compound & symmetry & case & method & remark & result \\
\hline
Ce$_2$HfN$_2$S$_2$ & I4/mmm, tetragonal & - & PBEsol+SOC & - & net magnetic moment 0.26 μB/atom \\
Pt2Cu3Ga2 & R3m & - & PET-OMAD-S (machine-learned potential) & without LO-TO splitting & highest zone-center phonon frequency 233 cm-1 \\
FeNO$_4$ & C2, monoclinic & - & LC-ωPBE & - & net magnetic moment 0.00 μB/atom \\
cesium mercury thallium chloride (CsHgTlCl$_6$) & P312, trigonal & - & PET-MAD-S 1.6 (machine-learned potential) & - & formation energy -1.20 eV/atom \\
Ca3Zn2Ga & P-3m1 & - & MACE-MPA-0 (machine-learned potential) & - & formation energy -0.33 eV/atom \\
RbNaRhF6 & P312 & - & vdW-DF2 & - & net magnetic moment 0.11 μB/atom \\
La$_2$PdPtGa$_4$Al$_8$ & I4/mmm, tetragonal & - & r²SCAN & - & elastic constant C33 165.5 GPa; elastic constant C44 60.52 GPa; Poisson's ratio (Hill average) 0.264; longitudinal speed of sound in a polycrystal 5.395 km/s; transverse speed of sound in a polycrystal 3.054 km/s; elastic Debye temperature 379.8 K \\
Li2SiWO6 & R-3 & R-3 order with 100% unlike pairs & revTPSS & doubtful: it includes the strain energy of another functional's geometry & formation energy -2.27 eV/atom \\
MgAlInHfO$_6$ & R3, rhombohedral & - & WC & doubtful: it includes the strain energy of another functional's geometry & formation energy -2.73 eV/atom \\
O & P4$_1$2$_1$2, tetragonal & at 6 GPa & rVV10 & doubtful & mean distance to the nearest neighbour 1.225 Å; shortest distance from O to its first shell of neighbours 1.225 Å; longest distance from O to its first shell of neighbours 1.225 Å; change in volume -31.47 % \\
C$_4$N$_5$Se$_3$ & P-1, triclinic & at 4.5 GPa & rVV10 & - & density of states within about 0.4 eV of the Fermi level 0.157 states/eV per atom \\
strontium zirconium ruthenium oxide (Sr$_2$ZrRuO$_6$) & I4/m, tetragonal & - & r²SCAN & - & volume 13.0 Å³/atom \\
TaWCo3Al3 & Pmm2 & - & r²SCAN & - & density of states within about 0.2 eV of the Fermi level 0.471 states/eV per atom; spin polarisation near the Fermi level 8.26 %; largest spin moment on one atom 1.839 μB \\
ordered Ba$_{0.5}$Sr$_{0.5}$LiSF & P4mm, tetragonal & - & HSE & - & calculated band gap 4.58 eV \\
MnFe15 & Pm-3m & - & OFR2 & - & calculated band gap 0.00 eV \\
PtAuPb$_2$ intermetallic & P-3m1, trigonal & - & PET-OMat-S (machine-learned potential) & - & lowest optical phonon at the zone centre (negative if imaginary) 56.65 cm⁻¹ \\